O/Ru(0001) at θ = 1/4 ML, hcp hollow sites, (2×2), band of the C-C stretch of CH bonded to two C and Ru (mixed with the bend of CH bonded to two C and Ru; the 2nd highest in wavenumber of 4 such; 2 modes per cell) at the reacting site after the step RuCp2 → Ru(C5H5)* + C5H5*, slab model with a cell area of 1.0 nm²
functional: rev-vdW-DF2
remark: such values missed their lab check in r2SCAN+rVV10; another conformer than in r2SCAN+rVV10; the product may have lower forms
harmonic wavenumber (intensity-weighted mean): 1288 cm-1

amorphous InZnO_x (In/Zn = 2/1), In atom (neighbours O at 2.08, 2.12, 2.15 and 2.15 Å; H at 1.85 Å; nearest metal Zn at 3.13 Å; 1.85 Å from the defect) at an O vacancy holding two H (charge 0; as two H on metals; the missing O was bonded to 2 In and 2 Zn; nearest metals Zn at 2.1 Å, In at 2.3 Å, In at 2.5 Å, In at 3.0 Å and Zn at 3.3 Å)
functional: DFT (r2SCAN)
remark: such values missed their lab check, which had only other elements; a learned potential made the glass; includes a lasting rearrangement of the glass
quadrupole coupling C_Q of ¹¹⁵In: 242 MHz
field-gradient asymmetry η: 0.33

HZO (HfZrO₄) (Pc, #7), N incorporated on the O sublattice (N_O), O position, neighbour shell 2 Hf + 2 Zr averaging 2.19 Å, spin moment 0 μB at q = +5, 1 μB at q = +4, metastable at q = +5
functional: HISS
remark: it has rearranged away from the named sites; one charge is never the lowest (negative U); an unsure charge correction; a lower structure may be missing; the host itself traps this carrier about as well; this method missed its lab check
transition level above valence band (+5/+4): 0.64 eV
transition level below conduction band (+5/+4): 5.85 eV

clean anatase TiO₂(101), Zr atom (bonded to 4 Cl, and to 3 O of the surface) of intact adsorbed ZrCl4, adsorbate coverage of 0.86 per nm²
functional: HSE06 ΔSCF on r2SCAN+rVV10 geometries
remark: not checked against measurements; less sure for a transition metal in a compound
core-level Zr 3d5/2 binding-energy shift (relative to Zr bonded to 4 Cl in gaseous ZrCl4): -1.66 eV

Gd-substituted polar orthorhombic HfO₂ with Gd on 12.5% of cation sites and 3.12% of the O sites vacant to compensate it, (001) film, -2% biaxial strain, Hf₂₈Gd₄O₆₂ SQS cell, homogeneous polarization switching via the tetragonal phase
functional: DFT (PBEsol)
remark: the same calculation in r2SCAN+rVV10 missed its lab check; real films switch at far lower fields
intrinsic coercive field from the path's steepest slope (forward): 8.3 MV/cm
intrinsic coercive field from the path's steepest slope (backward): 2.9 MV/cm

amorphous InGaO_x (In/Ga = 1/2), O atom (bonded to 1 In and 3 Ga; to 1 In and 2 Ga without the defect; 2.50 Å from the defect) at an O vacancy holding one H (charge +1; as H on metal; the missing O was bonded to 3 Ga; nearest metals Ga at 1.7 Å, Ga at 1.9 Å, Ga at 2.2 Å, In at 3.2 Å and Ga at 3.7 Å)
functional: HSE06 on r2SCAN geometries
remark: such values missed their lab check; a learned potential made the glass; includes a lasting rearrangement of the glass
quadrupole coupling C_Q of ¹⁷O: 2.18 MHz

RhCl(CO)₂* + BH₂* → Rh(CO)₂* + BH₂Cl* on Rh(100)
functional: rev-vdW-DF2
remark: this method puts whole depositions too far uphill
reaction energy (each species adsorbed separately): 0.70 eV

zirconium disilicide (ZrSi₂) (Cmcm, #63), freestanding 4.71 nm thick membrane with (010) surface orientation, made, slab of 31 atomic planes cleaved to leave Si 2.14 Å above the underlying Zr plane on each face, conduction along [100] at 300 K
functional: PBEsol on rescaled r2SCAN geometries
remark: not checked against measurements
ballistic conductance per width (Fermi level shifted by -0.2 eV): 19.3 G₀/nm
ballistic conductance per width (Fermi level shifted by -0.1 eV): 19.1 G₀/nm
ballistic conductance per width (Fermi level shifted by +0.1 eV): 21.1 G₀/nm
ballistic conductance per width (Fermi level shifted by +0.2 eV): 24.1 G₀/nm

gaseous InH(NH3), name: amminehydridoindium
functional: binary-encounter-Bethe (BEB) theory on Hartree-Fock orbitals with an ωB97M-V threshold
remark: this method missed its lab check
peak total electron-impact ionization cross section: 8.47 Å²

m-hafnia, Ti-Li pair (Ti_Hf–Liᵢ), charge 0, spin 1/2, about C1 symmetry, nucleus: Ti with 7 O at 2.02 to 2.41 Å and 1 Li at 2.31 Å, part of the defect and with the most spin
functional: DD-PBE0 on HSE06 geometries
remark: transition-metal guests' couplings missed their lab check; much of the isotropic part may be the PAW potential's error; the orbital term is left out, and may be large
isotropic ⁴⁷Ti hyperfine coupling a: 41.3 MHz

BH3 adsorbed on Ir(211) precovered with 14.6 F per nm², 1.09 nm² cell
functional: rev-vdW-DF2
remark: the layer rearranges into a higher form than its reference, and a lower one may exist; the layer has a lower arrangement that the search missed
shortest bond from adsorbate B to surface Ir: 2.15 Å
shortest bond from adsorbate H to surface Ir: 1.67 Å
longest B-H bond length within the adsorbate: 1.49 Å

hafnium carbide (HfC) (Fm-3m, #225), pure shear stress on the (111) plane in the [11-2] direction
functional: DFT (r2SCAN)
true shear stress (at 1.4% shear strain): 2.87 GPa
true shear stress (at 3.5% shear strain): 7.24 GPa
true shear stress (at 7% shear strain): 14.5 GPa
true shear stress (at 10.5% shear strain): 21.6 GPa
true shear stress (at 14% shear strain): 28.4 GPa
true shear stress (at 17.5% shear strain): 34.6 GPa